Calculated properties

In2MnZr2S6 (#12), (0 1 0) slab, 16.3 Å film
functional: r2SCAN
remark: not the ground state
surface energy: 0.8 J/m2

SrLaAuIn (F-43m), neutral In vacancy, 32-atom cell, from the pure elements
functional: r2SCAN
defect formation energy: 0.9 eV

YLu2Sc3Pd6 (#71)
functional: r2SCAN+D3(BJ)-ATM
theoretical band gap: 0.0 eV

CaPdCuGa2 (#119)
functional: PET-MAD-S 1.6 (machine-learned potential)
volume: 18 Å³/atom